## Hf4NbN5 [I4/mmm]
MACE-MPA-0 (machine-learned potential) results
E_form: -1.66 eV/atom

## InGaTe2 [I222], -1% biaxial strain in the (010) plane
PBEsol results
lattice parameter a: 6.776 Å
lattice constant b: 8.200 Å
c lattice constant: 8.116 Å
ρ: 6.478 g/cm3
mean nearest-neighbour (NN) spacing: 2.859 Å
minimum first-shell distance around Te: 2.665 Å

## ScGe2SbSe5 [P3m1], ε_[1-100] = -3%, uniaxial
rev-vdW-DF2 results
strain-induced change in total energy: 5.454 meV per atom
σ (uniaxial, tension positive): -2.372 GPa

## ordered Sc0.5In0.5N [R-3m]
r2SCAN results
atomic volume: 12.1 Å^3/atom

## FeCoB2 [P21/m]
LDA results
electronic density of states near the Fermi level (within about 0.2 eV): 0.738 states/eV per atom
degree of spin polarisation around EF: -59.65 %
largest single-site spin moment (m_max): 0.907 Bohr magnetons

## Fe2C [Pnnm], +3% biaxial strain in the (100) plane
r2SCAN results
magnetization M: 1.27 μB/atom
experiment: unstrained Fe2C (ε): saturation moment per atom = 1.15 μB

## Ca2TiSnO6 [P4/mmm]
LDA results
atomic volume: 11.9 Å^3/atom

## HfPtS4, ultrathin sheet
WC results
electron affinity (EA): 5.20 eV